Simulation summary

We ran ωB97X-D3(BJ) on the SiH3Br + AlH3 → SiH4 + AlH2Br TS (ligand exchange, gas phase) (singlet path) and found that its distance between the Al and Br atoms of the bond being made is 2.41 Å and its Mayer bond order of the developing aluminum–bromine bond is 0.66. We ran r2SCAN meta-GGA on an O atom (bonded to 2 In and 2 Ga; 3.83 Å from the defect) at an O vacancy holding two H (charge +2; as one H on metal and a hydroxyl; the missing O was bonded to 3 Ga; nearest metals Ga at 1.9 Å, Ga at 1.9 Å, Ga at 3.1 Å, Ga at 3.8 Å and Ga at 3.9 Å) in amorphous In-Ga oxide (In:Ga = 1:5) (remark: not checked against measurements; a learned potential made the glass; without the cell's charged background, about 0.2 eV higher per unit of positive charge; with the core hole its sign may differ) and found that its initial-state contribution to the O 1s binding energy shift from the average over O atoms in the defect-free film is 0.66 eV and its defect-induced initial-state shift in the O 1s binding energy of the same atom is 0.15 eV. We ran r2SCAN meta-GGA on an O atom (bonded to 4 In; 3.63 Å from the defect) at interstitial H (charge +1; as a hydroxyl; nearest metals In at 2.7 Å, Zn at 2.7 Å, Zn at 2.8 Å, In at 2.8 Å and In at 2.9 Å) in amorphous In-Ga-Zn oxide (In:Ga:Zn = 4:1:1) (remark: not checked against measurements; a learned potential made the glass; without the cell's charged background, about 0.2 eV higher per unit of positive charge; with the core hole its sign may differ) and found that its initial-state contribution to the O 1s binding energy shift from the average over O atoms in the defect-free film is 0.01 eV and its defect-induced initial-state shift in the O 1s binding energy of the same atom is 0.26 eV. When the loss of CO from Mn(CF3)(CO)5 to give Mn(CF3)(CO)4 in the gas phase is calculated with ωB97M-V//ωB97X-D3(BJ) (remark: not checked against measurements), the BDE(0 K) is 1.40 eV. We ran r2SCAN meta-GGA on an In atom (bonded to 5 O; to 4 O without the defect; 2.74 Å from the defect) at an O vacancy (charge +2; the missing O was bonded to 3 In; nearest metals In at 2.2 Å, In at 2.4 Å, In at 2.7 Å, Ga at 2.8 Å and Zn at 3.3 Å) in amorphous phase of In-Ga-Zn-O with 2:3:1 cation stoichiometry (remark: such values missed their lab check, which had only other elements; a learned potential made the glass) and found that its C_Q (e²qQ/h) of ¹¹⁵In is -263 MHz and its EFG tensor asymmetry is 0.70. When a ferroelectric o-phase (Pca21) Hf0.5Zr0.5O2 (001) layer between two grounded Mo (110) contacts (8 cation planes thick, ordered alloy, bcc Mo strained to fit the film, abrupt single-domain model, polarization counted from cubic fluorite, polarized from bottom to top, with one O vacancy between cation planes 7 and 8 from the bottom, on a site that is threefold in the bulk, one per 79 Å², neutral cell) is calculated with r2SCAN+rVV10 (remark: not checked against measurements), the vacancy–Zr NN distance in the optimized structure is 2.08 Å, the vacancy–O NN distance in the optimized structure is 2.42 Å and the vacancy–Hf NN distance in the optimized structure is 2.12 Å. When the gas-phase dissociation Co(EtCp)(OH) → Co(EtCp) + OH is calculated with ωB97M-V//ωB97X-D3(BJ) (remark: not checked against measurements), the BDE(0 K) is 4.24 eV. We ran PBEsol + Kubo-Greenwood on randomly distributed substitutional Ti on Al sites in AlRh (Pm-3m, No. 221) (2.8 per 100 lattice sites, or 6% of the Al sites, atoms at rest, averaged over directions) (remark: the extrapolation to zero broadening is over 20% unsure) and found that its residual (zero-temperature) resistivity is 40.2 μΩ cm and its residual resistivity per unit defect concentration is 14 μΩ cm per % of sites. When inward diffusion of B at the Mo(100) surface (1.3 B atoms/nm², from its most stable site on the surface to that up to 2.15 Å deep) is calculated with rev-vdW-DF2 (remark: not checked against measurements; the saddle leads to a state with a displaced host atom), the overall activation energy (no ZPE) is 2.13 eV, the ZPE-corrected barrier minus uncorrected barrier is -0.04 eV and the attempt frequency ν0 (T = 300 °C) is 1e+13 s⁻¹. When the recoil ejection of Ni from the surface of pristine NiO(100) (kick along the outward normal to the Ni atom, which has 5 Ni-O bonds to the surface and lies 0.01 Å below the highest atom, 1.38 nm² cell at 0 K) is calculated with HSE06 on r2SCAN geometries (remark: not checked against measurements), the neutral Ni removal energy at frozen geometry is 9.24 eV. When a surface Hf atom (bonded to 6 O, and to O of the adsorbate; 3.0 Å below the adsorbate-free surface's top heavy atom) beside intact adsorbed SiMe3(OH) on amorphous HfO2 surface at a coverage of 6.7 OH per nm² (coverage 0.84 per nm²) is calculated with r2SCAN on r2SCAN+rVV10 geometries (remark: one small patch, and a learned potential made the glass), the Bader atomic charge q(Hf) in the electronic ground state is 2.68 e and the Bader charge on Hf in the core-hole state, including the charge of the hole is 2.83 e. We ran HSE06 (relaxed in HSE06) + transition-state theory with r2SCAN prefactors on interstitial H in amorphous Ga-Zn oxide (Ga:Zn = 1:2) (156-atom sample no. 1) (remark: a learned potential made the glass; the activation energy is too high, to judge by measurements) and found that its log10 of the diffusion pre-exponential factor D0 in cm²/s, charge state +1, 100 to 400 °C is -1.7.